DFT results

ωB97M-V without VV10//ωB97X-D3(BJ) predicts that gaseous CuCl(OH) (name: chloro(hydroxo)copper) has a permanent dipole moment of 2.37 D.
PBE0-D3(BJ) predicts that gaseous [Mo(NEtMe)4]2 has a permanent dipole moment of 0.23 D, an E_HOMO of -3.93 eV, a calculated energy difference between the LUMO and the HOMO of 3.57 eV, a zero-point vibrational energy of 2317.3 kJ/mol, a standard entropy S° at 298 K of 1202 J/(mol K) and a strongest infrared absorption peak, harmonic wavenumber of 2978 1/cm.
ωB97M-V without VV10//ωB97X-D3(BJ) gives gaseous GaCl2(OiPr) (name: dichloro(isopropoxo)gallium) a permanent dipole moment of 1.89 D.
scalar-relativistic r2SCAN gives an isolated pair of neutral Li and Ca atoms (lowest electronic state found, positive if the Ca end is positive) a dipole moment with the atoms 2.2 Å apart of -0.06 D, a dipole moment with the atoms 2.4 Å apart of -0.09 D, a dipole moment with the atoms 2.6 Å apart of -0.77 D, a dipole moment with the atoms 2.8 Å apart of -0.85 D and a dipole moment with the atoms 3 Å apart of -0.89 D.
PBE0-D3(BJ) gives gaseous MgCl(NHtBu) a permanent dipole moment of 2.78 D, an E_HOMO of -6.12 eV, a calculated energy difference between the LUMO and the HOMO of 5.05 eV, a zero-point vibrational energy of 363.0 kJ/mol, a standard entropy S° at 298 K of 404 J/(mol K) and a strongest infrared absorption peak, harmonic wavenumber of 129 1/cm.
ωB97M-V without VV10//ωB97X-D3(BJ) gives gaseous CoCl2(PMe3) (name: dichloro(trimethylphosphine)cobalt) a permanent dipole moment of 6.85 D.
ωB97M-V without VV10//ωB97X-D3(BJ) gives gaseous SnMe3(CF3) (name: trimethyl(trifluoromethyl)tin) a permanent dipole moment of 3.47 D.
PBE0-D3(BJ) predicts that gaseous MnF has a permanent dipole moment of 2.53 D, an E_HOMO of -5.80 eV, a calculated energy difference between the LUMO and the HOMO of 3.56 eV, a zero-point vibrational energy of 3.7 kJ/mol, a standard entropy S° at 298 K of 242 J/(mol K) and a strongest infrared absorption peak, harmonic wavenumber of 618 1/cm.